r2SCAN+rVV10 with HSE06 band edges run on hexagonal tungsten molybdenum selenide WMoSe4 [P-6m2, #187], Se on the W site (remark: further charges may be stable) finished: ZPL for capture of a valence-band hole (initial charge state -1) = 0.88 eV, structural relaxation energy after a defect of charge -1 captures a hole = 0.03 eV, emission peak energy for radiative hole capture in charge state -1 = 0.85 eV, 300 K emission peak width (FWHM) for capture of a VBM hole by the -1 charge state = 0.09 eV
PBE0 run on beta-Si3N4, P–vacancy defect pair (P_Si–V_N) (remark: P_Si–v_N can rearrange into a lower defect) finished: (0/2+) CTL above the VBM = 2.12 eV